Cu2Au4Zn3 [C2/m]; r2SCAN; L* value 86; CIE a* 5; CIE b* 13; metric chroma C*ab 14
Au1 Eu1 [Pnma, no. 62]; r2SCAN; enthalpy of formation -0.9 eV atom⁻¹